First-principles data

Ga4ScTi2 in I4/mmm, (101)-oriented surface, 16.6 Å thick layer
functional: BEEF-vdW
work function: 4.6 eV

HfMgSc, slab cut parallel to the (100) plane, thickness ~8 Å, Ag replacing the outermost Mg atoms
functional: HSE06
work function: 3.4 eV

Al2PTi6 in P-62m, neutral titanium vacancy (14-fold site), calculated in a cell of 54 atoms
functional: HSE06
density of states within about 0.4 eV of the Fermi level: 0.582 states/eV per atom

CaYCu2Ge2 in P-3m1, neutral Cu vacancy, 24-atom cell, from the pure elements
functional: r2SCAN
formation energy: 1.0 eV

IrO4Ti in Pmn21, neutral iridium vacancy, vs. pure elements, 48 atoms/cell
functional: PBEsol
formation energy: 2.5 eV

AlIrTh in P31m, iron substitutional on iridium (next to 3 Al and 6 Th), 1 in every 9 substituted
functional: r2SCAN
lattice constant a: 7.147 Å
lattice constant c: 4.157 Å
mean distance from the doped site to its 9 nearest neighbours: 2.896 Å
change in volume per atom: -1.049 %

B2 NiMn in Pm-3m, Pb substituting for Mn, 1 in 16
functional: r2SCAN
lattice constant a: 2.943 Å
mean distance from the doped site to its 8 nearest neighbours: 2.637 Å
change in volume per atom: 2.410 %

Au2S2Se2SnSr in C2
functional: BLYP
remark: doubtful: it includes the strain energy of another functional's geometry
energy of mixing from SrAu2SnSe4 and SrAu2SnS4 in the I222 structure: -4.476 meV/atom

Cl5CsPb2 in Immm, (100)-oriented surface, 4.3 Å thick layer
functional: r2SCAN
ionization energy: 6.5 eV

Ag2Cr2S6Si in C2/m, (010)-oriented surface, 10.2 Å thick layer
functional: HSE12
remark: not the ground state
net magnetic moment: 0.5 μB/atom

O3-sodium titanium disulfide in R-3m, (11-20)-oriented surface, 3.5 Å thick layer
functional: BEEF-vdW
remark: doubtful: it includes the strain energy of another functional's geometry
surface energy: 0.5 J/m2

C3SiTiW in P3m1, (11-20)-oriented surface, 4.7 Å thick layer
functional: PET-OMat-S (machine-learned potential)
surface energy: 1.8 J/m2

TaSi2 (tantalum disilicide) in P3112, gallium substitutional on tantalum, 1 in every 9 substituted
functional: r2SCAN
lattice constant a: 4.767 Å
lattice constant c: 6.604 Å
mean distance from the doped site to its 10 nearest neighbours: 2.716 Å
change in volume per atom: 0.691 %

MoO6Sr2W in C2/m
functional: r2SCAN
remark: doubtful
energy of mixing from SrMoO3 and SrWO3 in the Imma structure: -17.81 meV/atom

anti-NiAs-type rhodium monoboride, (10-10)-oriented surface, 11.6 Å thick layer
functional: PBEsol
work function: 4.5 eV

CaGa4O7 in C2/c
functional: LC-ωPBE
calculated widest gap near the Fermi level: 10.03 eV
calculated gap between filled and empty levels: 10.03 eV